DFT results

Calculations on a wurtzite-type Al0.67Sc0.33N(0001) capacitor with Ti-terminated TiN(111) electrodes at zero bias (8 cation planes thick, ordered alloy with zigzag chains of the rarer cation, rock-salt TiN strained to fit the film, single domain, with Si in place of all the outermost cations at its top interface, polarized toward the top interface) with PBEsol on r2SCAN+rVV10 geometries (remark: the same calculation in HSE06 missed its lab check; the electrode is strained by up to 5.6%) yield an electron barrier Φe at the interface with negative bound polarization charge of 0.49 eV, an electron barrier height for polarization directed toward the interface of 1.59 eV, a φBp at the interface where P points from the electrode into the film of 2.34 eV and a p-type Schottky barrier with polarisation pointing towards the interface of 1.24 eV.
With PBEsol on r2SCAN+rVV10 geometries, we obtain for ferroelectric t-BaTiO3(001) (P4mm) between (001)-oriented platinum plates with no voltage across them (t = 25 cation planes, BaO termination, face-centred cubic Pt electrodes at the film's in-plane lattice constant, abrupt monodomain slab) (remark: the same calculation in HSE06 missed its lab check) an electron barrier Φe at the interface with negative bound polarization charge of 0.46 eV, an electron barrier height for polarization directed toward the interface of 0.90 eV, a φBp at the interface where P points from the electrode into the film of 1.37 eV and a p-type Schottky barrier with polarisation pointing towards the interface of 0.93 eV.